First-principles data

| Compound | Space group | System | expt. | Functional | Theoretical band gap [eV] |
|---|---|---|---|---|---|
| HfScAu8Zn2 | P-1, no. 2 | pressurized to 3 GPa | - | HSE06 | 0.0 |
| LaTi2Ir2 | Fmmm, no. 69 | - | - | vdW-DF-cx | 0.0 |
| Ba2Au2Sn | Immm | +1.5% biaxial strain in the (100) plane | - | mBEEF | 0.0 |
| RbAuH2 | R-3m | - | - | HSE06 | 4.1 |
| V3B4 | Immm, no. 71 | under uniaxial strain of -1% in the [100] direction | - | HISS | 0.0 |
| YFe2GeSi | I4mm, no. 107 | +0.75% (001) biaxial strain | - | HSE06 | 0.0 |
| Ga2Al2P3Sb | R3m, no. 160 | under +6.75% shear between [0001] and [1-100] | - | GW (G0W0@HSE06) | 1.1 |
| Ag2Zn2In2Se3S3 | P1, no. 1 | - | - | r²SCANh | 1.3 |
| RbFeSe2 | C2/c, no. 15 | +0.8% (010) biaxial strain | - | r²SCAN+rVV10 | 1.1 |
| cubic VC | - | under +2.25% shear between [110] and [001] | unstrained VC (NaCl type, Fm-3m): band gap = 0 eV (a metal, no gap) | PBEsol | 0.0 |
| FeRu3Ga12 | Amm2, no. 38 | +3.6% (001) biaxial strain | - | GW (G0W0@r²SCAN) | 0.4 |
| BeCdGe2As4 | I-4, no. 82 | - | - | HSE06 | 1.0 |